DFT results

Task: estimate the vdW-DF3-opt2 result for the (100) surface of Hg3Zn2Te5 in C2 (10.0 Å film).
Answer: ionization energy 5.4 eV

Q: What does r²SCAN+rVV10 give for ThZrTiO6 (0 1 0) in Cm (5.8 Å slab)?
A: The ionization energy is 6.3 eV.

Q: What does HSEsol give for SrBiO2Cl (0 1 0) in P21/m (4.2 Å slab)?
A: The ionization energy is 6.6 eV.

Q: What does PBEsol give for MgHgBeS3 (11-20) in P3m1 (3.9 Å slab)?
A: The ionization energy is 6.0 eV.